When Al on Hf's site next to Ta on Hf's site in HfO2 in Pca21 (charge -1, spin 1/2, about C1 symmetry, nucleus: Hf with 7 O at 2.02 to 2.28 Å, 3.42 Å from the atom with the most spin) is calculated with HSE06 (remark: the electron may be partly the host's own), the spin density integrated over the atom's Voronoi cell is 0.006 electrons and the integrated d spin density inside the atomic PAW sphere is 0.006 electrons.

When the F_C-Al_Si associate in 4H-SiC (4H polytype, charge +1, spin 1/2, on the hexagonal site of Si and the quasi-cubic site of C, about Cs symmetry, nucleus: Si with 4 C at 1.87 to 1.91 Å, 2.89 Å from the atom with the most spin, mean of 2 alike) is calculated with DD-PBE0 on HSE06 geometries (remark: this charge is never the stable one), the spin density integrated over the atom's Voronoi cell is 0.015 electrons.